Compound	Symmetry	System	Method	Remark	Result	experiment
trigonal HfSn3S6Se2	P3m1	-	r2SCAN+D3(BJ)	-	calculated min. direct gap 1.204 eV	-
tetragonal Nb3Fe2Cu	P4/mmm	on the lattice of Hf3Fe2Cu	PBEsol	-	magnetic moment 0.33 μB per atom	-
rhombohedral Hf5C4O	R-3m	-	SevenNet-l3i5 (machine-learned potential)	-	E_form -1.34 eV per atom	-
HfMoSn2S8	C2/m	-	PBEsol	-	V/N 22.3 Å3/atom	-
trigonal ordered Sn0.375Ge0.25Si0.375	P3m1	-	GFN1-xTB (tight binding)	-	bulk modulus B 60 GPa	-
tetragonal BaLuFe2O5	P4/mmm	-	r2SCAN	doubtful	V/N 12.6 Å3/atom	-
rhombohedral In6GaN2Sb5	R3m	-	r2SCAN	-	V/N 28.7 Å3/atom	-
trigonal Zr3NbAl2C2	P3m1	on the lattice of Zr3NbIn2C2	HSE06	-	calculated band-gap energy 0.00 eV	-
Heusler NbCo2Al	Fm-3m	-1% uniaxial strain along [001]	vdW-DF2	-	magnetic moment 0.50 μB per atom	unstrained NbCo2Al (L2_1, Fm-3m): saturation moment per atom = 0.338 μB
rhombohedral CsCrSe2	R-3m	-	r2SCAN	-	hole effective mass m_h* harmonically averaged over directions 0.861 m_0; highest spin moment of any atom 2.979 μ_B	-
monoclinic ordered InCuHfSe2.5S0.5	Pm	+3% uniaxial strain along [100], other dimensions held	r2SCAN	-	strain-induced change in total energy 2.494 meV/atom; uniaxial stress σ (positive in tension) 1.167 GPa	-
tetragonal Cs2GaH4F	P4/mmm	on the lattice of Cs2AlH4F	LDA	-	calculated min. direct gap 1.508 eV	-
hexagonal VTe2	P63mc	at 2 GPa	rev-vdW-DF2	-	lattice parameter along the a axis 3.552 Å; c-axis lattice parameter 13.04 Å; D_calc 7.135 g cm⁻³; mean nearest-neighbour (NN) spacing 2.675 Å; min. Te–1NN distance 2.673 Å; longest Te–neighbour distance in the first coordination sphere 2.679 Å	-
RbKBa2Sb2	P-6m2	-	PBEsol	-	V/N 38.0 Å3/atom	-
Ba3NiO4	R-3c	+1% biaxial strain in the (0001) plane, other dimensions held	PBEsol	doubtful	strain-induced change in total energy 2.032 meV/atom	-
tetragonal MnNi4	I4/m	-	PBEsol	-	E_form -0.03 eV per atom	-
orthorhombic Mg3MnO4	Pmmm	+1.6% biaxial strain in the (010) plane	HSE06	-	calculated band-gap energy 3.71 eV	-
monoclinic K2AgAuSe2	C2/m	on the lattice of K2AgAuS2	EV93	-	hole effective mass m_h* harmonically averaged over directions 0.865 m_0	-
orthorhombic Nb3Ru5Ni4	Pmmm	-3% biaxial strain in the (100) plane	PBEsol	-	V/N 12.8 Å3/atom	-
Zr3PdNiCuAl3	P-6	-	r2SCAN	-	lattice parameter along the a axis 6.653 Å; c-axis lattice parameter 3.913 Å; D_calc 6.456 g cm⁻³; mean nearest-neighbour (NN) spacing 2.599 Å; min. Zr–1NN distance 2.708 Å; longest Zr–neighbour distance in the first coordination sphere 3.092 Å	-
tetragonal CoPt2Pd	P4/mmm	spins parallel	PBEsol	-	lattice parameter along the a axis 2.705 Å; c-axis lattice parameter 7.568 Å; D_calc 16.66 g cm⁻³; mean nearest-neighbour (NN) spacing 2.622 Å	-
orthorhombic ordered In0.4Al0.6P0.2As0.8	Imm2	+2% biaxial strain in the (001) plane	evGW@r2SCAN	-	calculated band-gap energy 1.87 eV	-
Ga5H9	I4mm	at 1 GPa	HSE06+D3	-	calculated band-gap energy 3.07 eV	-
trigonal CdMg5Te6	P3m1	-	PET-OMAD-S (machine-learned potential)	-	V/N 33.5 Å3/atom	-